reaction Ir(hfac)(CO)2(g) + 9/7 (CH3)3CNH2(g) → Ir(s) + 24/7 C2H2(g) + 9/7 HCN(g) + 4 CO(g) + 1/2 H2(g) + 6 HF(g), hfac: hexafluoroacetylacetonate by CCSD(T) with measured sublimation enthalpies -> enthalpy of reaction at 298 K 9.52 eV
reaction Ru(acac)2(CO)2(g) → Ru(s) + 6 CH2CO(g) + H2(g), acac: acetylacetonate by CCSD(T) with measured sublimation enthalpies -> enthalpy of reaction at 298 K 8.43 eV
reaction MoCp(CO)2(NO)(g) + 1/2 CH3CH(CH3)OH(g) → Mo(s) + 1/2 CpH(g) + 1/2 CH3C(CH3)O(g) + 5/8 CH2CHCCH(g) + 3/2 CO2(g) + 1/2 HCN(g) + 1/4 N2(g) by CCSD(T) with measured sublimation enthalpies -> enthalpy of reaction at 298 K -0.29 eV
the reaction WF6(g) + 2 (CH3)2NNH2(g) → W(s) + 2 CH3NCH2(g) + N2(g) + 6 HF(g) by CCSD(T) with measured sublimation enthalpies -> enthalpy of reaction at 298 K 1.72 eV
reaction MoOCl4(g) + Si2Cl6(g) + 6 H2(g) → MoSi2(s) + 10 HCl(g) + H2O(g) by ωB97M-V with measured sublimation enthalpies and rev-vdW-DF2's formation energy of the solid (remark: this method missed its lab check) -> enthalpy of reaction at 298 K 1.69 eV
reaction Ni(Me-amd)2(g) + SiH4(g) → Ni(s) + [CH3][N]1[SiH]2[N]([CH3])[C]12[CH3](g) + C2H6(g) + 2 CH2NH(g), Me-amd: N,N'-dimethylacetamidinate by ωB97M(2) with measured sublimation enthalpies (remark: the same calculation in ωB97M-V missed its lab check) -> enthalpy of reaction at 298 K 1.12 eV
reaction Cu(hfac)(cod)(g) + SiH4(g) → Cu(s) + SiH3OC(CF3)(CHC(CF3)(O))(g) + cod(g) + 1/2 H2(g), cod: 1,5-cyclooctadiene, hfac: hexafluoroacetylacetonate by ωB97M(2) with measured sublimation enthalpies (remark: the same calculation in ωB97M-V missed its lab check) -> enthalpy of reaction at 298 K 0.09 eV
CoH(PF3)4 + SiH3Cl reaction CoH(PF3)4(g) + 4 SiH3Cl(g) → CoSi2(s) + 4 PF3(g) + 2 SiCl2(g) + 13/2 H2(g) by ωB97M(2) with measured sublimation enthalpies and rev-vdW-DF2's formation energy of the solid (remark: the same calculation in ωB97M-V missed its lab check) -> enthalpy of reaction at 298 K 5.20 eV